Simulation summary

Within DFT-r2SCAN, LiScPdIn (space group F-43m) is found to have a colour parameter L* of 72, a colour parameter a* of 7, a b* of -1 and a C* of 7.